First-principles data

Pt4La2Si3Sb (P-4m2) | r2SCAN | ε″ (interband, 0.5 eV) 65 | ε″ (interband, 0.75 eV) 32 | ε″ (interband, 1 eV) 23 | ε″ (interband, 1.25 eV) 19 | ε″ (interband, 1.5 eV) 15 | ε″ (interband, 2 eV) 15
TeSe (Pmmn) | r²SCAN+rVV10 | ε″ (interband, 3 eV) 7.0 | ε″ (interband, 5 eV) 4.7
PtAuAl4 (P4/mmm) | r2SCAN | ε″ (interband, 0.5 eV) 34 | ε″ (interband, 0.75 eV) 33 | ε″ (interband, 1 eV) 18 | ε″ (interband, 1.25 eV) 8.4 | ε″ (interband, 1.5 eV) 5.0 | ε″ (interband, 2 eV) 2.4
In2Mg4Ac (R-3m) | r2SCAN | ε″ (interband, 0.5 eV) 44 | ε″ (interband, 0.75 eV) 28 | ε″ (interband, 1 eV) 26 | ε″ (interband, 1.25 eV) 28 | ε″ (interband, 1.5 eV) 31 | ε″ (interband, 2 eV) 33
BaCo2Ga6Al3 (P6/mmm) | r2SCAN | ε″ (interband, 3 eV) 20 | ε″ (interband, 5 eV) 8.5
Ba2ZnGe2 (C2/m) | r2SCAN | ε″ (interband, 3 eV) 17 | ε″ (interband, 5 eV) 5.8
NiRuCuGe (F-43m) | r2SCAN | ε″ (interband, 0.5 eV) 29 | ε″ (interband, 0.75 eV) 43 | ε″ (interband, 1 eV) 32 | ε″ (interband, 1.25 eV) 25 | ε″ (interband, 1.5 eV) 28 | ε″ (interband, 2 eV) 16
Zn9Pt2Y (I4_1/amd) | r2SCAN | ε″ (interband, 3 eV) 14 | ε″ (interband, 5 eV) 5.5
Zn4Ni3Mn (Immm) | r2SCAN | ε″ (interband, 0.5 eV) 87 | ε″ (interband, 0.75 eV) 55 | ε″ (interband, 1 eV) 41 | ε″ (interband, 1.25 eV) 35 | ε″ (interband, 1.5 eV) 31 | ε″ (interband, 2 eV) 18
Ru2Mo3N (P4_132) | r2SCAN | ε″ (interband, 0.5 eV) 164 | ε″ (interband, 0.75 eV) 98 | ε″ (interband, 1 eV) 80 | ε″ (interband, 1.25 eV) 59 | ε″ (interband, 1.5 eV) 51 | ε″ (interband, 2 eV) 42
IrGe (P6_3/mmc) | r2SCAN | ε″ (interband, 3 eV) 8.5 | ε″ (interband, 5 eV) 9.8
Ru4NdB4 (I4_1/acd) | r2SCAN | ε″ (interband, 3 eV) 17 | ε″ (interband, 5 eV) 8.7